Task: estimate the HSE06 on r²SCAN geometries result for an O atom (bonded to 1 In and 2 Zn; 3.04 Å from the defect) at interstitial H (charge -1; as a hydroxyl; nearest metals Zn at 2.4 Å, In at 2.6 Å, In at 2.6 Å, In at 2.9 Å and Zn at 3.2 Å) in reduced-density amorphous InGaZnO<sub>4</sub> (ρ = 4.75 g cm⁻³) (remark: such values missed their lab check; a learned potential made the glass; it may ionize in a larger cell; metals trap two of the electrons, and in HSE06 such forms are almost never as stable as charge +1).
Answer: oxygen-17 quadrupolar coupling C_Q 4.57 MHz

Task: estimate the HSE06-D3(BJ)//r²SCAN+rVV10 result for a full inhibitor layer of CF3COOH (bound by CF3COOH + OH* → C2O2F3* + H2O) on a-SiO<sub>2</sub> with a surface OH coverage of 4.1 per nm² (grafting density 3.4 molecules/nm², 1.45 nm² simulation cell) (remark: r2SCAN+rVV10 missed its lab check on layers' densities and losses; one patch of a glass that a learned potential made; the slab has a lower form).
Answer: mean ΔE<sub>r</sub> per molecule 0.18 eV and re-adsorption reaction energy of the least strongly bound molecule 0.38 eV

Q: What does HISS give for the Na<sub>Ga</sub> defect in wurtzite gallium mononitride [P6<sub>3</sub>mc] (net magnetization 2 μB (q = 0), 1 μB (q = -1)) (remark: such values missed their lab check)?
A: The energy released on relaxing charge state 0 from the equilibrium geometry of charge state -1 to its own is 0.68 eV, the Huang–Rhys S of the final charge state 0 after a vertical transition at the geometry of charge state -1 is 16, the effective harmonic phonon energy of the q = 0 potential energy curve in the 0/-1 configuration coordinate diagram is 37 meV, the energy released on relaxing charge state -1 from the equilibrium geometry of charge state 0 to its own is 0.74 eV, the Huang–Rhys S of the final charge state -1 after a vertical transition at the geometry of charge state 0 is 17 and the effective harmonic phonon energy of the q = -1 potential energy curve in the 0/-1 configuration coordinate diagram is 40 meV.

Q: What does r²SCAN+rVV10//PBE0-D3(BJ) give for the gas-phase reaction Co2(CO)8 → 2 Co(CO)4 (remark: not checked against measurements)?
A: The ΔH<sub>diss</sub> at 298 K is 126.7 kJ mol⁻¹.

Q: What does r²SCAN+rVV10 give for a free-standing (101) slab of tetragonal (P42/nmc) ZrO<sub>2</sub> with 5 cation layers (indexed with a = 3.6 Å, b = 3.6 Å, c = 5.2 Å, coverage of 1 NH<sub>3</sub> per 45 Å² on each surface) (remark: not checked against measurements)?
A: The interlayer relaxation between cation layers 1 and 2 relative to the bulk (numbered from the surface, averaged over both faces) is -0.7 % and the interlayer relaxation between cation layers 2 and 3 relative to the bulk (numbered from the surface, averaged over both faces) is -0.1 %.

Task: estimate the r²SCAN-D4//ωB97X-D3(BJ) result for the gas-phase dissociation SnF4(py) → SnF3(py) + F (py: pyridine) (remark: not checked against measurements).
Answer: BDE(0 K) 4.77 eV

Q: What does transition-state theory on r²SCAN+rVV10 give for the reaction Mo(NtBu)2(NMe2)2 → Mo(NtBu)(NMe2)2* + NtBu* (Mo(NtBu)2(NMe2)2 = bis(tert-butylimido)bis(dimethylamido)molybdenum) at a full inhibitor layer of acetic acid (bound by AcOH → C2H3O2* + ½ H2; 7.4 per nm²) on pristine W(110) (1.48 nm² supercell, gas pressure 10 Pa) (remark: not checked against measurements; a surface atom is drawn up, over an unknown barrier; from a constrained structure, not a true saddle; the final products' energy is unknown; with estimated vibrations)?
A: The log10 of the net turnover frequency in s⁻¹ at 150 °C, neglecting competing reactions is -101.0, the log10 of the net turnover frequency in s⁻¹ at 250 °C, neglecting competing reactions is -83.0 and the log10 of the net turnover frequency in s⁻¹ at 350 °C, neglecting competing reactions is -70.7.

Task: estimate the optB86b-vdW on r²SCAN geometries result for Mo migration by the interstitial mechanism in Ta4N3 [I4/mmm] (an ordered alloy) (remark: not checked against measurements; a lower path may be missing).
Answer: E<sub>m</sub> (3D) 2.63 eV and E<sub>sol</sub> of Mo at the highest saddle point (μ_Mo = E<sub>bulk</sub>) 10.63 eV

Q: What does HSE06 ΔSCF on r²SCAN+rVV10 geometries give for a C atom (in C2H6N; bonded to 3 H and N; one of 2 alike) of the adsorbed product of the step SiMe3(NMe2) → SiMe3* + NMe2* on clean β-Si<sub>3</sub>N<sub>4</sub>(0001) slab (at a coverage of 0.67/nm²) (remark: not checked against measurements; the surface is metastable, as it has a lower form; the product may have lower forms)?
A: The C 1s binding energy shift vs. C bound to 3 H and N in gas-phase DMATMS is -0.39 eV.

Task: estimate the rev-vdW-DF2//r²SCAN+rVV10 result for a full inhibitor layer of (dimethylamino)dimethyl(3,3,3-trifluoropropyl)silane (bound by SiMe2(C2H4CF3)(NMe2) → SiC7H15NF3* + ½ H2) on bare Ru(0001) (1.57 nm² cell, 1.9 molecules per nm²) (remark: r2SCAN+rVV10 missed its lab check on layers' densities and losses).
Answer: mean ΔE<sub>r</sub> per molecule -1.11 eV and re-adsorption reaction energy of the least strongly bound molecule -0.88 eV

Q: What does HSE06 give for a vacancy of P in zinc-blende InP [F-43m] (charge +2, spin 1/2, about C3v symmetry, nucleus: In with 4 P at 2.55 to 2.59 Å, 3.98 Å from the atom with the most spin, mean of 6 alike) (remark: this charge is never the stable one; the isotropic part lacks core polarization)?
A: The ¹¹⁵In isotropic hyperfine constant is 32.1 MHz and the ¹¹⁵In dipolar hyperfine coupling T (A∥ = A<sub>iso</sub> + 2T) is 2.08 MHz.

Q: What does PBEsol give for Ba-substituted perovskite SrTiO<sub>3</sub> (4 Ba on Sr sites per 8 formula units) (one quasi-random cell, (001) film at +3% biaxial strain, space group Ama2, pseudocubic axes a ≤ b) (remark: not checked against measurements; for one orientation of the dopants; omits the quantum motion that keeps real SrTiO3 non-polar; includes local shifts around the defects)?
A: The mean Ti polar displacement along the a axis is 0.165 angstrom, the b component of the average Ti polar displacement is 0.165 angstrom and the average c-axis polar displacement of titanium atoms is 0.000 angstrom.

Task: estimate the r²SCAN+rVV10 result for C2H5SH adsorbed on the clean GaAs(110) surface (associative (non-dissociative) adsorption at 0.74 nm⁻²).
Answer: E<sub>def</sub>(surface) 0.17 eV, molecular deformation energy on adsorption 0.04 eV, interaction energy of the deformed adsorbate and surface -1.26 eV and nonlocal correlation contribution to the adsorption energy (dispersion) -0.26 eV

Q: What does RPBE//rev-vdW-DF2 give for the reaction Rh(EtCp)(cod)* + H* → Rh(cod)* + EtCpH* on Rh(111) (EtCpH: 1-ethylcyclopentadiene, cod: 1,5-cyclooctadiene) (remark: only an estimate, as no saddle converged; further bonds break past the saddle)?
A: The energy barrier measured from the isolated adsorbed reactants is 0.75 eV.

Q: What does ωB97M-V/SMD//B3LYP-D4 give for the aqueous cleavage of the Si-O bond of Si(OCH3)2(CH2OC(O)(CH2CH2CH3))-OCH3 by OH⁻ (3 extra explicit H2O, [etchant] = 1 M, associative pathway) (remark: this method missed its lab check)?
A: The E<sub>el</sub>(reactant complex) − E<sub>el</sub>(separated reactants) is -39.1 kJ mol⁻¹, the electronic energy of TS1 (Si–O bond formation and H transfer) relative to the separated reactants is -23.2 kJ mol⁻¹, the ΔE<sub>elec</sub> of the intermediate (adduct) vs. separated reactants is -78.2 kJ mol⁻¹, the electronic energy ΔE<sub>el</sub> of the second TS (H transfer with rupture of the Si–O bond) referenced to the infinitely separated reactants is -42.5 kJ mol⁻¹ and the electronic energy ΔE of the product complex referenced to the free reactants is -96.8 kJ mol⁻¹.

Task: estimate the transition-state theory on RPBE//r²SCAN+rVV10 result for the ligand transfer F* + HCl → Cl* + HF, which hands Cl to a top Al atom (originally bonded to 5 F) on (11-20) surface of α-AlF<sub>3</sub> (surface area of 1.39 nm² per cell) (remark: r2SCAN+rVV10 missed its lab check on barriers; a lower path may exist; the products lie above the transition state).
Answer: lg(r/s⁻¹) per free surface site at 150 °C, starting from the gas at a pressure of 1 Torr -0.3, lg(r/s⁻¹) per free surface site at 250 °C, starting from the gas at a pressure of 1 Torr 0.2, lg(r/s⁻¹) per free surface site at 350 °C, starting from the gas at a pressure of 1 Torr 0.5, log10(k/s⁻¹) from the adsorbed state at 150 °C 8.0, log10(k/s⁻¹) from the adsorbed state at 250 °C 9.0 and log10(k/s⁻¹) from the adsorbed state at 350 °C 9.6

Task: estimate the ωB97M-V//ωB97X-D3(BJ) result for the dissociation of SiH<sub>2</sub>ClI⁻ into SiH<sub>2</sub>Cl and I⁻ in the gas phase (remark: not checked against measurements).
Answer: energy of dissociation at 0 K 0.97 eV

Q: What does DD-RSH-CAM give for the Cu<sub>C</sub> defect in 4H-carborundum (Wyckoff 2a site, 4-fold coordinated by Si, mean neighbour distance 1.89 Å) (remark: a charge may not be stable; this method missed its lab check on levels)?
A: The PL FWHM (300 K, electron capture, initial charge +2) is 0.46 eV.

Q: What does r2SCAN give for the I2-type BSF on (0001) in hexagonal InN (indium mononitride) [P6<sub>3</sub>mc] (3% compressive strain normal to the plane, including the work done against the constant normal stress, periodic repeat of 50 Å) (remark: not checked against measurements)?
A: The theoretical band gap reduction is 0.066 eV, the valence band maximum relative to that of the perfect crystal is 0.035 eV and the ΔE<sub>c</sub> relative to the perfect crystal (positive = higher in energy) is -0.031 eV.

Q: What does HSE06 (relaxed in HSE06) give for (O<sub>2</sub>)_i in a-GaZnO (Ga:Zn = 5:1) (adjacent to a void, where the charge 0 state is a triplet O<sub>2</sub> molecule with no metal bound to either O) (remark: a learned potential made the glass; not checked against measurements, and a related check on crystals missed; one site in one model)?
A: The charge-state transition level (0/2-) under the CBM is 0.97 eV, the charge-state transition level (0/-) under the CBM is 0.99 eV and the charge-state transition level (-/2-) under the CBM is 0.95 eV.

Q: What does HSE06-D3(BJ)//r²SCAN+rVV10 give for the etch step (*Si)2SiBr2 + Br(g) → (*Si)SiBr3 + *Si• (Br• breaking the Si-Si back bond; once the site has reacted with 1 Br2) on Br-terminated Si(100)-(2×1), one Br per dimer atom (surface area of 1.18 nm² per cell) (remark: not checked against measurements; includes the strain of a crowded layer; its electronic state is in doubt; one ligand starts as a bridge to another atom; other bonds change too; without the halogen atom's spin-orbit coupling)?
A: The reactant adsorption energy before reaction (negative means binding) is -0.39 eV.

Task: estimate the r²SCAN + Boltzmann transport with a constant mean free path result for YNi4As2 [P42/mnm] (r2SCAN structure) (remark: this method missed its lab check; a component's sign depends on the scattering that is assumed; the bands' parts of the mean Hall coefficient nearly cancel, so unequal scattering could change even its sign).
Answer: low-field ordinary Hall constant at 295 K for a field applied along the a direction (positive if hole-like) -1.07 ×10⁻¹⁰ m³/C, ordinary weak-field Hall coefficient at 295 K with the field along the c axis (negative for electron-like carriers) 2.72 ×10⁻¹⁰ m³/C and direction-averaged ordinary low-field Hall coefficient R<sub>H</sub> at 295 K (negative for electrons) 0.195 ×10⁻¹⁰ m³/C

Task: estimate the PBE0-D3(BJ)//ωB97X-D3(BJ) result for the gas-phase dissociation Rh(Me-amd)(C2H4) → Rh(Me-amd) + C2H4 (Me-amd: N,N'-dimethylacetamidinato) (remark: not checked against measurements; a ground state's spin is unsure).
Answer: BDE(0 K) 2.07 eV

Task: estimate the r2SCAN result for the Al<sub>Hf</sub> defect in orthorhombic HfO<sub>2</sub> (hafnium(IV) oxide) [Pca2<sub>1</sub>].
Answer: nearest-neighbour Al–O distance, charge state +1 1.83 angstrom and distance of the Al atom from the lattice site, charge +1 0.43 angstrom